Q: What does r²SCAN on HSE06 geometries give for a vacancy of Zr in monoclinic ZrO2 (space group P21/c) (charge -3, spin 1/2, about C1 symmetry) (remark: this charge is never the stable one)?
A: The total oxygen spin population is 1.02 electrons and the total zirconium spin population is -0.03 electrons.

Task: estimate the scalar-relativistic ωB97M-V result for an isolated pair of neutral Li and Ag atoms (lowest electronic state found, head-on collision, by centre-of-mass energy) (remark: not checked against measurements).
Answer: r_min(E = 1000 eV) 0.3255 Å and r_min(E = 3000 eV) 0.1928 Å

Task: estimate the r²SCAN+rVV10 result for the rutile phase of TiO2 (-3% biaxially strained (111) film, Cm structure) (remark: not checked against measurements).
Answer: mean titanium–ligand distance 1.931 Å, minimum bond length around Ti 1.910 Å, effective number of nearest neighbors around Ti 6, maximum displacement of titanium atoms from their ideal sites 0.04 Å and maximum displacement of oxygen atoms from their ideal sites 0.03 Å

Q: What does RPBE//rev-vdW-DF2 give for the surface reaction SiH2I2(a) → SiH2I(a) + I(a) on the Si termination of TiSi(210) (unit cell axes b < c < a) (remark: it probably has a faster way to split; no saddle, as the path falls straight to the products)?
A: The Ea along the proposed path (from the adsorbed reactant) is 0.04 eV and the top of the proposed energy profile, with the gas-phase reactant as the zero of energy is -0.73 eV.

Task: estimate the ωB97M-V without VV10//ωB97X-D3(BJ) result for gaseous AlH2(OtBu) (name: (tert-butoxo)dihydridoaluminium) (remark: not checked against measurements).
Answer: static electronic polarizability (αxx + αyy + αzz)/3 12.2 Å³

Task: estimate the ωB97M-V//ωB97X-D3(BJ) result for the gas-phase dissociative ionization e⁻ + TiCl3(OH) → TiCl3 + OH⁺ + 2 e⁻ (remark: not checked against measurements).
Answer: 0 K thermochemical threshold energy 17.16 eV

Q: What does PBEsol (partly with r²SCAN force constants) + T-matrix and Boltzmann transport give for a vanadium atom occupying an indium lattice site in cubic indium(III) phosphide (space group F-43m, #216) (neutral charge state, spin moment 2 μB, defect density 1×10²⁰ cm⁻³) (remark: the same calculation in r2SCAN missed its lab check; leaves out scattering by the defect's spin or reorientation)?
A: The κph at T = 200 K is 38.8 W m-1 K-1, the κph at T = 400 K is 20.7 W m-1 K-1 and the κph at T = 600 K is 13.5 W m-1 K-1.

Task: estimate the r²SCAN result for an O atom (bonded to 3 In and 1 Ga; 3.43 Å from the defect) at interstitial H (charge -1; as a hydroxyl; nearest metals Ga at 2.4 Å, In at 2.5 Å, Ga at 2.6 Å, In at 2.6 Å and In at 2.7 Å) in amorphous In-Ga oxide (In:Ga = 2:1) (remark: not checked against measurements; a learned potential made the glass; metals trap two of the electrons, and in HSE06 such forms are almost never as stable as charge +1; without the cell's charged background, about 0.2 eV higher per unit of positive charge; with the core hole its sign may differ).
Answer: initial-state contribution to the O 1s binding energy shift from the average over O atoms in the defect-free film 0.06 eV and O 1s binding energy shift in the initial-state approximation, relative to the same atom without the defect -0.02 eV

Q: What does rev-vdW-DF2 give for a (201) slab of rhodium silicide (space group Pnma, #62) (outer planes as cut: RhSi/Rh/Si/Si at depths of 0.0/0.3/0.6/1.0 Å, axes: 5.6 × 3.1 × 6.4 Å) (remark: not checked against measurements)?
A: The WF is 4.79 eV.

Task: estimate the ωB97M-V//ωB97X-D3(BJ) result for the gas-phase dissociation dmap⁺ (rearranged) → (CH3)2NCH2C(O)CH3 + H⁺ (parent molecule: 1-dimethylamino-2-propoxyl radical) (remark: not checked against measurements).
Answer: dissociation energy (T = 0 K) 9.29 eV

Q: What does r²SCAN give for polar orthorhombic (Pca21) ZrO2 with N on 1.56% of the anion sites and F on 1.56% of the anion sites (stress-free, Zr32O62NF cell, single domain, axis 1 the long one and 3 along the polarization as counted from fluorite) (remark: not checked against measurements)?
A: The 33 component of the piezoelectric stress tensor e is -1.33 C m⁻², the 31 component of the piezoelectric stress tensor e is -1.86 C m⁻², the 32 component of the piezoelectric stress tensor e is -1.82 C m⁻², the 15 component of the piezoelectric stress tensor e is -0.31 C m⁻² and the 24 component of the piezoelectric stress tensor e is 0.70 C m⁻².

Q: What does HSEsol give for an aluminum atom occupying a tin lattice site complexed with a vacant oxygen site in rutile stannic oxide (ground-state configuration in each charge state) (remark: not checked against measurements)?
A: The algebraically smallest eigenvalue of Pij, the elastic dipole tensor, in the +1 charge state with EF at the valence-band edge (positive if the crystal expands) is -20.8 eV, the P2 (principal elastic dipole components ordered P1 ≤ P2 ≤ P3, positive = expansive), q = +1, EF = E_VBM is -8.9 eV and the maximum principal elastic dipole, charge +1, EF − E_VBM = 0 (positive for expansion) is 3.8 eV.